Simulation summary

1. monoclinic Ga2O3, point defect V(O), O site, CN = 3 (Ga), d_avg = 1.91 Å, M = 0 μB (q = +2), 1 μB (q = +1), metastable at q = +2: r2SCAN (remark: one charge is never the lowest (negative U); such values missed their lab check) relaxation energy in charge state +2, from the equilibrium geometry of charge state +1 1.69 eV
2. 4H-SiC, point defect O(C), 4H polytype, hexagonal (h) C site, neutral, O relaxed off the site, 1e20 defects/cm³, 300 K, relaxation-time approximation: HSE06 (partly with r2SCAN force constants) + T-matrix and Boltzmann transport (remark: the same calculation in r2SCAN missed its lab check; from a small supercell, whose images affect the defect strongly) phonon frequency at 50% thermal conductivity accumulation 2.6 THz, mean free path below which phonons carry 50% of the heat 1200 nm
3. amorphous InGaZnO4 (cooled at 270 K/ps), Zn atom (bonded to 5 O and 1 H; to 6 O without the defect; 1.85 Å from the defect) at an O vacancy holding one H (charge +1; as H on metal; the missing O was bonded to 2 In and 2 Zn; nearest metals Zn at 2.0 Å, Zn at 2.0 Å, In at 2.1 Å, Zn at 3.2 Å and Ga at 3.3 Å): HSE06 on r2SCAN geometries (remark: such values missed their lab check; a learned potential made the glass; includes a lasting rearrangement of the glass; the sign means little, as η is near 1) C_Q(⁶⁷Zn) -4.4 MHz
4. AlN, (V(Al) + V(N)) complex, charge +3, spin 3/2, about Cs symmetry, nucleus: Al with 4 N at 1.87 to 1.88 Å, 1.88 Å from the atom with the most spin, mean of 2 alike: HSE06 (remark: a state with opposed spins is lower; the ground state is unsure; the isotropic part lacks core polarization) a_iso(²⁷Al) -9.68 MHz, ²⁷Al dipolar hyperfine coupling b (A∥ = a_iso + 2b) 0.47 MHz
5. perovskite SrHfO3 with 1 Ga for Hf and 1 Nb for Hf in 8 formula units, lowest arrangement found, stress-free, space group P-1: r2SCAN+rVV10 (remark: not checked against measurements) average Ga–ligand bond length 2.013 Å, d_min of Ga bonds 1.984 Å, ECoN(Ga) 5.9, greatest distance of any Ga atom from its ideal site 0.00 Å, greatest distance of any O atom from its ideal site 0.49 Å
6. ordered Hf0.5Zr0.5O2 (Pc), interstitial chromium (Cr(i)) diffusion, an ordered alloy, path: the lowest for long-range travel along one line, charge 0: HSE06 (remark: a change of spin could lower the barrier; a rival form or path lies close; the supercell may bias an open shell's anisotropy; not checked against measurements) dE_m/dε for in-plane biaxial strain, (001) plane (ε > 0 in tension) -211 meV/%, strain sensitivity of the diffusion (migration) barrier, ∂Em/∂ε, uniaxial stress along [100], tension positive -135 meV/%
7. gaseous GeH2(tBu), name: (tert-butyl)dihydridogermanium: ωB97M-V//ωB97X-D3(BJ) (remark: not checked against measurements) vertical ionisation energy (VIE) 7.76 eV, adiabatic ionization potential 6.94 eV, vertical first electron affinity 0.92 eV, electron affinity E(optimized neutral) − E(optimized anion) 1.59 eV, VDE (anion) 2.06 eV
8. amorphous In-Ga-Zn oxide (In:Ga:Zn = 5:1:3), Zn atom (bonded to 5 O at 1.90 to 2.42 Å), defect-free, quenched sample 4: LAK on r2SCAN geometries (remark: such values missed their lab check; a learned potential made the glass) C_Q(⁶⁷Zn) -26.5 MHz
9. Co(CH3CH(CH2)CH3)(tmeda)Cl adsorbed on Al/Co-terminated CoAl(110), tmeda: tetramethylethylenediamine: rev-vdW-DF2 (remark: a bond is so stretched that an adsorbate may be little more than its pieces) net atoms-in-molecules (AIM) charge of the adsorbate -0.80 e, ΔWF on adsorption, 1.6 nm² per adsorbate -1.13 eV, highest adsorbate normal-mode frequency (harmonic approximation) 3061 cm-1
10. the reaction SiH2I* → SiHI* + H* on Si-terminated TaSi2(10-12): RPBE//rev-vdW-DF2 transition-state energy relative to the adsorbed reactant 0.24 eV
11. reaction Rh(hfac)(CO)2(g) + 1/2 BH3(g) → Rh(s) + 1/2 BH2OC(CF3)(CHC(CF3)(O))(g) + 1/2 Hhfac(g) + 2 CO(g), Hhfac: hexafluoroacetylacetone (enol), hfac: hexafluoroacetylacetonate: ωB97M(2) with measured sublimation enthalpies (remark: the same calculation in ωB97M-V missed its lab check) reaction enthalpy ΔH at T = 298 K -0.07 eV
12. TaN (P-6m2), WC-type phase, compressed in the [10-10] direction under uniaxial stress conditions: RPBE compressive Cauchy stress at a compressive strain of 0.8% 4.36 GPa, compressive Cauchy stress at a compressive strain of 2% 11.3 GPa, compressive Cauchy stress at a compressive strain of 4% 24.1 GPa, compressive Cauchy stress at a compressive strain of 6% 37.6 GPa, compressive Cauchy stress at a compressive strain of 8% 51.8 GPa, compressive Cauchy stress at a compressive strain of 10% 65.8 GPa